Calculated properties

Mg diffusing along the Cu(111)/TiN(111) CSL interface (Ti termination), 4:3 heterointerface supercell, azimuthal angle 30°, misfit strain of -2.4% and -2.4% accommodated in TiN by r2SCAN (remark: this method missed its lab check; an idealized interface) => E$_{seg}$ relative to the most stable bulk Cu site (negative = bound) -0.01 eV
Ni at the Σ13 (510)[001] symmetric tilt grain boundary in fcc Cu, 1.02 solute atoms per nm² by r2SCAN (remark: this method missed its lab check; the solute's site lies off the boundary plane) => E$_{seg}$ at the most stable site (reference: most stable site in bulk Cu, negative = bound) 0.01 eV
H hopping along the coincidence-site interface of Cu(111) with Si-terminated cubic 3C-SiC(111), 13:9 heterointerface supercell, azimuthal angle 13.9°, misfit strain of -1.4% and -1.4% accommodated in SiC by PBEsol (remark: the same calculation in r2SCAN missed its lab check; an idealized interface) => E$_{seg}$ relative to the most stable bulk Cu site (negative = bound) -0.13 eV
Ru diffusion along the coincidence interface of Cu(111) with N-terminated WC-type TaN(0001), matched at 4:3 surface cells, rotated by 30°, TaN strained by -0.6% and -0.6% by RPBE (remark: the same calculation in r2SCAN missed its lab check; an idealized interface) => E$_{seg}$ relative to the most stable bulk Cu site (negative = bound) -0.25 eV
interfacial diffusion of C at the Cu(111)/Mo(110) coincidence interface, domain matching at 10:8 surface unit cells, 5.3° twist, Mo carrying strains of 0.3% and -1.7% by RPBE (remark: the same calculation in r2SCAN missed its lab check; an idealized interface) => E$_{seg}$ relative to the most stable bulk Cu site (negative = bound) -2.09 eV